orthorhombic WTi3O8 (space group Immm, No. 71), neutral O vacancy (site 1 of 3), 36-atom cell, from the pure elements / r2SCAN meta-GGA (remark: doubtful) / formation energy E_f: 5.61 eV